compound, space group, case, theory, remark, result
zinc-blende boron nitride, -, "vacancy-Be pair (V_N–Be_B), lowest-energy configuration for each charge state", HSE, not checked against measurements, "lowest principal value of the elastic dipole (positive if it expands the crystal) (charge +1, Fermi level at the valence band top) 3.0 eV; middle principal value of the elastic dipole (positive if it expands the crystal) (charge +1, Fermi level at the valence band top) 11.4 eV; highest principal value of the elastic dipole (positive if it expands the crystal) (charge +1, Fermi level at the valence band top) 11.4 eV"
β-Si3N4(0001) with respective NH2 and NH surface densities of 6.0 and 6.0 nm⁻², -, "reaction N-H* + InCp → N-In* + CpH (first ligand exchange), in-plane supercell area of 1.50 nm²", RPBE//r2SCAN+rVV10, not checked against measurements, "adsorption energy before reaction (negative if bound) 0.24 eV; reaction energy (from the separated reactants to the separated products) 1.05 eV; reaction energy (from the separated reactants to the separated products, at the best site found) 1.17 eV; reaction energy (from the separated reactants to the adsorbed products, before desorption) 1.27 eV; desorption energy of the gaseous product -0.23 eV"
V_S + 2H defect close to the a-Al2O3/1L-MoS2 interface, -, "1L-MoS2 side of interface 1, defect-interface separation 1.5 Å", r2SCAN+rVV10, one site in one model; the same calculation in HSE06 missed its lab check, transition level above valence band of monolayer MoS2 (+2/+1) 0.54 eV; transition level above valence band of monolayer MoS2 (+1/0) 1.01 eV
reaction (CH3)2NNH2* → N(CH3)2* + NH2* on Rh(111) precovered with 1.3 hfac per nm², -, "1.57 nm² cell, hfac: hexafluoroacetylacetonate", RPBE//rev-vdW-DF2, -, activation barrier from the adsorbed reactant 0.59 eV
bare W(110) slab, -, "C atom (bonded to 2 C and F, and to W of the surface; one of 2 alike) of intact adsorbed hexafluorobutadiene, coverage 0.88 × 10¹⁴ cm⁻²", PBEsol ΔSCF on r2SCAN+rVV10 geometries, "its lab check passed, but had no case like this; at best metastable, as a reacted form is lower", "core-level C 1s binding energy (from the Fermi level, calibrated to one measured line) 286.01 eV"
Si on S's site in free-standing monolayer GaS, -, -, dielectric-dependent range-separated hybrid r2SCAN, such values missed their lab check, transition level above valence band (+1/0) 0.79 eV; transition level below conduction band (+1/0) 3.50 eV; transition level relative to the vacuum level (+1/0) -6.55 eV; transition level above valence band (0/-1) 2.59 eV; transition level below conduction band (0/-1) 1.70 eV; transition level relative to the vacuum level (0/-1) -4.75 eV
H-decorated V_O near the interface of SiO2 on Si0.75Ge0.25(001) strained to match Si, -, 1.8 Å into the a-SiO2 from interface 1, r²SCAN, one site in one model; its depth differs with its charge; not checked against measurements, passivation reaction energy (negative if exothermic) exchanging atoms with H2 molecules (Fermi level at mid-gap of Si0.75Ge0.25) 0.59 eV
amorphous In-Ga oxide (In:Ga = 1:2), -, "O atom (bonded to 1 In and 3 Ga; 2.51 Å from the defect) at an O vacancy with one H 2.7 Å away (charge -1; as H on metal; the missing O was bonded to 1 In and 2 Ga; the metals nearest to the vacant site are Ga at 0.8 Å, In at 2.3 Å, Ga at 2.8 Å, Ga at 3.2 Å and Ga at 3.5 Å)", LAK on r2SCAN geometries, "such values missed their lab check; a learned potential made the glass; metals trap two of the electrons, and in HSE06 such forms are almost never as stable as charge +1", quadrupole coupling C_Q of ¹⁷O 2.54 MHz
2H-WSe2 (P63/mmc) with 6.25% of the Se atoms replaced by F (2.0×10²¹ cm⁻³), -, "bulk vdW solid, neutral dopant array, undoped-host lattice parameters from r2SCAN+rVV10, site point group m, SOC off", r2SCAN on r2SCAN+rVV10 geometries, "not checked against measurements; another form is close in energy, and other methods may prefer it", shift on doping of the fourth-lowest level into which the conduction band edge splits (majority spin) 0.269 eV; spectral weight of the fourth-lowest level into which the conduction band edge splits (majority spin) 13 %
α-aluminum(III) oxide, R-3c, "Cd substituting for Al (Cd_Al), charge +1, spin 1, about C3 symmetry, nucleus: O with 4 Al at 1.85 to 2.00 Å, 3.81 Å from the atom with the most spin, mean of 3 alike", DD-PBE0 on HSE06 geometries, -, isotropic ¹⁷O hyperfine coupling a -3.16 MHz; axial ¹⁷O hyperfine coupling b (A∥ = a + 2b) -2.53 MHz; quadrupole coupling eQVzz/h of ¹⁷O 2.18 MHz; net spin on the atom (in its Voronoi cell) 0.028 electrons
HfSiO4, I41/amd, "Si on Hf's site next to Ti on Hf's site, charge -1, spin 1/2, about Cs symmetry, nucleus: Si with 4 O at 1.63 to 1.65 Å, 3.12 Å from the atom with the most spin", HSE, the isotropic part lacks core polarization, principal ²⁹Si hyperfine value (smallest in size) -4.78 MHz; principal ²⁹Si hyperfine value (middle in size) -5.21 MHz; principal ²⁹Si hyperfine value (largest in size) -6.86 MHz
a single Cu adatom on Au(111) under 1.5% of biaxial compression, -, -, transition-state theory on PBEsol with r2SCAN+rVV10's prefactor, not checked against measurements, rate per path of hopping in the easiest direction (25 °C) 2e+10 s⁻¹; rate per path of hopping in the easiest direction (100 °C) 5.3e+10 s⁻¹
Ag, Fm-3m, "in tension along [100], other stresses relaxed", RPBE, past the first instability in r2SCAN, true tensile stress (at 12.5% tensile strain) 5.68 GPa; true tensile stress (at 15% tensile strain) 6.69 GPa; true tensile stress (at 17.5% tensile strain) 7.59 GPa; true tensile stress (at 20% tensile strain) 8.36 GPa; true tensile stress (at 22.5% tensile strain) 9.02 GPa; true tensile stress (at 25% tensile strain) 9.53 GPa
"CoCp2 adsorbed on Si(110), with one H on each top Si atom", -, associative (non-dissociative) adsorption at 0.80 nm⁻², r2SCAN+rVV10, not checked against measurements, adsorption energy (negative if bound) -0.41 eV
"SiH2Cl2* → SiHCl2* + H* on Cl-precovered, Si-terminated tetragonal WSi2(112) (8.0 Cl/nm²)", -, in-plane cell area 1.24 nm², harmonic transition-state theory on RPBE//rev-vdW-DF2, "the layer has a lower arrangement that the search missed; the surface itself rearranges; counts from the reactant's rearranged layer; the top may be too high, as its layer is in a higher form than the reactant's; may include a further rebuilding of the surface", "log10 of the reaction probability per collision from the gas (300 °C, if the layer doesn't block it) -32.5"
amorphous In-Ga mixed oxide with a molar In-to-Ga ratio of 2:1, -, "O atom (neighbours Ga at 1.93 Å (which has 5 O), In at 2.11 Å (6 O), In at 2.18 Å (5 O); 1.87 Å from the defect) at an O vacancy (charge +2; the missing O was bonded to 3 In and 1 Ga; nearest metals Ga at 2.1 Å, In at 2.2 Å, In at 2.6 Å, In at 2.6 Å and Ga at 3.3 Å), broadening of 1 eV, energy axis shifted so the ZnO peak matches experiment", r2SCAN with a full core hole, not checked against measurements; a learned potential made the glass, peak cross-section of the O K-edge absorption (1st of 3 peaks) 1.08 Mb; peak cross-section of the O K-edge absorption (2nd of 3 peaks) 0.71 Mb; peak cross-section of the O K-edge absorption (3rd of 3 peaks) 0.42 Mb
amorphous In-Ga mixed oxide with a molar In-to-Ga ratio of 1:5, -, "Ga atom (with a share of the trapped electrons; neighbours O at 1.89, 1.90 and 1.92 Å; nearest metal In at 2.66 Å; 1.52 Å from the defect) at an O vacancy (charge 0; the missing O was bonded to 1 In and 2 Ga; nearest metals Ga at 1.5 Å, In at 1.8 Å, Ga at 2.3 Å, Ga at 3.2 Å and Ga at 3.4 Å)", HSE06 ΔSCF on r2SCAN geometries, not checked against measurements; a learned potential made the glass, core-level Ga 2p binding-energy shift (relative to its element's mean in the defect-free film) -0.35 eV
single Hf atom on free-standing ML 1H-NbS2 with one empty S column, -, -, rev-vdW-DF2, the same calculation in r2SCAN+rVV10 missed its lab check; a lower state that displaces an atom of the sheet isn't counted, "binding energy (at its deepest site, against the free atom, positive if bound) 7.27 eV; energy relative to bulk Hf (at its deepest site) -0.79 eV; energy relative to an adatom on the pristine sheet (at its deepest site) 0.45 eV"
bare bixbyite Y2O3(111), -, "surface Y atom (bonded to 5 O, and to F of the adsorbate; 0.9 Å below the adsorbate-free surface's top heavy atom; one of 2 alike) beside reacted MoF6 (split into F5Mo (on O and Y) and F (on Y)), coverage 0.52 per nm²", r2SCAN on r2SCAN+rVV10 geometries, other products may be lower, "Bader charge of Y (ground state) 2.24 e; Bader charge of Y (with the core hole, counting its charge) 2.55 e; range of the initial-state Y 3d5/2 shifts over the like atoms (highest less lowest) 0.24 eV"
4H-carborundum, -, "O-B pair (O_C–B_Si), 4H polytype, charge +1, Cs symmetry, local vibrational mode: the highest of 2, mostly of atoms other than the defect's B and O, in a phonon gap", r²SCAN, "its lab check passed, but had no case like this", isotope shift of the harmonic wavenumber (¹⁰B in place of ¹¹B at the defect's B) 1.1 cm-1
AlAs (aluminium arsenide), F-43m, "As on Al's site at the As core of the 90° Shockley partial, Burgers vector 1/6⟨112⟩, line along ⟨110⟩, glide plane (111), core structure: glide set, with the double-period reconstruction, one defect per 16.1 Å of line", HSE06 on r2SCAN geometries, the same calculation in r2SCAN missed its lab check in Si, "binding energy to the dislocation (positive if they attract, Fermi level at mid-gap, charge 0 at the core and +1 in the bulk) 0.94 eV; binding energy to the dislocation (positive if they attract, charge 0) 1.02 eV"
heavily doped BP (F-43m) with 1.56% substitution of B by Be ([Be] = 6.7×10²⁰ cm⁻³), -, "neutral dopants on a regular lattice, r2SCAN cell of the dopant-free crystal, SOC off", r²SCAN, the same calculation in HSE06 missed its lab check, calculated change in the band gap (undoped host with as many holes in jellium) 0.010 eV; optical effective mass (undoped host with as many holes in jellium) 0.395 m_e; unscreened plasma energy (undoped host with as many holes in jellium) 1.53 eV
Zr substituting for Al at the Σ5 (210)[001] symmetric tilt grain boundary in CsCl-type NiAl, -, "one Zr atom per 0.37 nm² of boundary, pulled along its normal at 0 K with the lateral lattice held, 88-site bicrystal 5.7 Å across at its narrowest with boundaries 14 Å apart", r²SCAN, not checked against measurements; usually a few % past an instability, ideal tensile strength (the highest normal stress) 18.7 GPa
wurtzite ZnO, P63mc, "Ag on Zn's site next to Si on Zn's site, charge +2, C1 symmetry, local vibrational mode: the 4th highest of 4, mostly of atoms other than the defect's Si", r²SCAN, -, "share of the mode's kinetic energy (on an O 1.67 Å from the defect's Si, the highest in share of 3 such) 0.30; share of the mode's kinetic energy (on an O 1.67 Å from the defect's Si, the 2nd highest in share of 3 such) 0.28; share of the mode's kinetic energy (on an O 1.67 Å from the defect's Si, the 3rd highest in share of 3 such) 0.27; share of the mode's kinetic energy (on an O 1.63 Å from the defect's Si) 0.11; share of the mode's kinetic energy (on the defect's Si) 0.03"
"V_Al near the Al0.5Ga0.5N/GaN(0001) interface, with the Al0.5Ga0.5N pseudomorphic", -, "in Al0.5Ga0.5N, 6.0 Å from interface 2 (GaN (000-1), N face, against Al0.5Ga0.5N), 4 N neighbours", HISS, one site in one model; the defect moves or rebonds away from this site; a broken-symmetry spin state; the same calculation in HSE06 missed its lab check, effective correlation energy U (charge +1) 0.87 eV
HfZrO4, Pc, "Sc on Hf's site next to Si on Hf's site, polar orthorhombic phase, Hf and Zr in alternate (001) planes, charge 0, spin 1/2, about C1 symmetry, nucleus: Sc with 7 O at 2.04 to 2.80 Å, part of the defect, 2.8 Å from the atom with the most spin", r2SCAN on HSE06 geometries, "transition-metal guests' couplings missed their lab check; a lower, rearranged state exists", isotropic ⁴⁵Sc hyperfine coupling a -3.57 MHz; axial ⁴⁵Sc hyperfine coupling b (A∥ = a + 2b) 0.63 MHz
a-In–Ga–Zn–O with cation ratio In:Ga:Zn = 2:1:1, -, "O atom (bonded to 3 In and 1 Ga; 3.08 Å from the defect) at two interstitial H from a split H2 (charge 0; as one H on metal and a hydroxyl; the metals nearest to either H are In at 1.7 Å, Zn at 2.5 Å, Ga at 2.6 Å, In at 2.6 Å and Ga at 3.0 Å)", r²SCAN, "such values missed their lab check; a learned potential made the glass; the structure isn't a minimum in HSE06; the sign means little, as η is near 1", quadrupole coupling C_Q of ¹⁷O -1.92 MHz; field-gradient asymmetry η 0.99
bilayer of GaSe-type Ga2SeTe (Te-Ga-Ga-Se from the bottom) on ZrSe2 in AbC CaaC stacking, -, "stacking written from the bottom layer up, anion sites capitalized, lattice mismatch fully accommodated by strain", LDA, "not checked against measurements; rough, as the gap is nearly or fully closed", energy relative to AbC AbbA stacking 88.98 meV per unit cell; interlayer spacing between the facing atomic planes 3.734 Å; electrostatic potential step (vacuum above minus below) 193.0 mV
Si(OH)2-O Si-O bond of the ring Si(OH)2O(SiH2O) (a strained SiO2 cluster model) cleaved by HF with H3PO4 in water, -, "1 M pre-complexed etchant, +3 explicit H2O, associative route", LC-ωPBE-D3(BJ)/SMD//B3LYP-D4, "this method missed its lab check; in ωB97M-V/SMD it lies below a neighboring minimum, so is no barrier from that side", "Gibbs energy of the second transition state relative to the separated reactants (Si-O breaks and H transfer, 25 °C) -23.9 kJ/mol"
Ru (elemental ruthenium), P6_3/mmc, "atomic S_ads on the (0001) face, unreconstructed, stepped (01-19) surface, average terrace width 10.5 Å, A and B steps alternating, at the close-packed B step (triangular microfacet), S adsorbed at the step at one per 8.1 Å of step, bonded to 1 step-foot Ru, 2 terrace Ru and 2 upper-edge Ru", GGA-PBEsol, not checked against measurements, energy relative to its best terrace site 0.04 eV
F on O's site in amorphous In-Ga oxide (In:Ga = 1:1), -, "at an O site originally bonded to Ga at 1.83 Å, In at 2.11 Å, In at 2.16 Å", HSE, a learned potential made the glass; not checked against measurements; one site in one model, "Fermi level, counted upwards from the conduction band minimum, at which the ion takes two electrons and parts into a neutral O vacancy and a distant ion (charge +1) 0.64 eV"
glassy Hf2Si2O5N2, -, one H2 molecule, rev-vdW-DF2 on r2SCAN+rVV10 geometries, not checked against measurements; a learned potential made the glass, "solution energy at the lowest site (from the free gas, negative if bound, median over 5 cells) -0.02 eV"